formula	space group	system	functional	remark	result
VS2H	R3m	+1% uniaxial strain along [1-100]	HSE06+D3	-	calculated minimum vertical band gap 2.989 eV; hole conductivity effective mass (directional harmonic mean) 1.321 mₑ; strain energy E_s 0.824 meV atom⁻¹; uniaxial stress (tension positive) 2.071 GPa
MgPt6Ta	P4/mmm, tetragonal	-	PBEsol	-	V/N 15 Å3/atom
Hg4SSeTe2	Ama2	-	WC	doubtful: it includes the strain energy of another functional's geometry	formation enthalpy -0.2 eV per atom
Hg2Mg5S7	I-4m2, tetragonal	-	HSE06	without LO-TO splitting	top zone-centre optical mode 408 cm-1
Ga3Zn	Cmmm, orthorhombic	-	AM05	-	calculated band gap 0.0 eV
C16H22Br6F2N2Si	P-1, triclinic	-	HSE06+D3	-	effective mass of electrons 2.02 mₑ
Ni2P4Pd2Zr3	Pm, monoclinic	-	HSE06	-	calculated band gap 0.0 eV
AlGaN3Sc	P3m1, trigonal	-	GW (G0W0@PBE)	-	calculated minimum vertical band gap 3.303 eV
Hg5Pt3	Cmmm, orthorhombic	-	r2SCAN-L	-	V/N 19 Å3/atom
O6SnY2Zn	C2/m, monoclinic	-	r2SCAN	-	V/N 12 Å3/atom
Ni2Te	Cmcm, orthorhombic	-	HSE03	-	DOS near E_F (about ±0.2 eV) 0.635 states/eV per atom
AgAuBr6K8	Immm, orthorhombic	-	r2SCAN	-	effective mass of electrons 0.60 mₑ
AlSnV6	P-3, trigonal	-	HSE06	doubtful: it includes the strain energy of another functional's geometry	energy relative to the ordered Pm-3 structure -35.35 meV atom⁻¹
VCo2Ga	Fm-3m	-	r2SCAN	-	bulk elastic modulus 211 GPa
Ge2Pu	P6/mmm, hexagonal	-	r2SCAN	not the ground state; doubtful: the cell isn't fully relaxed	DOS near E_F (about ±0.2 eV) 0.968 states/eV per atom; average Fermi velocity 2.601 10⁵ m/s; spin polarization P close to the Fermi level 53.81 %; Voigt–Reuss–Hill shear modulus 6.82 GPa; VRH-averaged elastic modulus E 19.65 GPa; elastic stiffness c11 102.7 GPa
Cs2F6LiN	Fm-3m, cubic	6 GPa	WC	doubtful	hole conductivity effective mass (directional harmonic mean) 2.704 mₑ
YSc2ZnN	P4/mmm	-	MACE-MPA-0 (machine-learned potential)	-	elastic stiffness c44 65.52 GPa; Poisson's ratio from the Hill-averaged bulk and shear moduli 0.235; polycrystalline longitudinal sound velocity 6.159 km/s; transverse acoustic velocity v_T in polycrystalline form 3.625 km/s; Debye temperature (elastic) 452.0 K
Cu2SiSe3	Cc	+0.75% biaxial strain in the (010) plane	PBEsol	-	calculated band gap 0.3 eV
Cr2MoCu12	I4/m	-	MVS	-	calculated band gap 0.0 eV
Ag5Au2	I4/mmm, tetragonal	(100) biaxial strain, ε = -2%	r2SCAN	doubtful	strain energy E_s 8.535 meV atom⁻¹
PtSbSe	Pmn21, orthorhombic	-	HSE06	-	calculated band gap 0.0 eV
MgO16P4Si2Zn	C2/m, monoclinic	-	r2SCAN	-	hole conductivity effective mass (directional harmonic mean) 1.658 mₑ
Ca2MoO5	C2, monoclinic	-	HSE06	-	lattice parameter a 10.49 Å; cell parameter along the b axis 4.356 Å; unit-cell edge length c 6.442 Å; theoretical density 3.504 g/cm^3; mean nearest-neighbour distance 1.944 Å; β (conventional cell) 124.4 °
Mg2C (dimagnesium carbide)	Fm-3m, cubic	uniaxial strain ∥ [111]: -1%	HSE06	-	calculated minimum vertical band gap 2.362 eV; strain energy E_s 0.657 meV atom⁻¹; uniaxial stress (tension positive) -1.627 GPa